Computed values

Meep, on r²SCAN with the gap of VASP's r²SCAN predicts that cubic BaTiO3 in Pm-3m (gap: own, wavelength: 248, period: 100, width: 30, height: 150) has a wire grid's extinction ratio at 248 nm of 20.1 dB and a wire grid's transmittance at 248 nm of 43 %.

Meep, on r²SCAN with the gap of HSE06 gives WLaB$_4$ in Pbam, orthorhombic a wire grid's extinction ratio at 248 nm of 38.6 dB and a wire grid's transmittance at 248 nm of 42 %.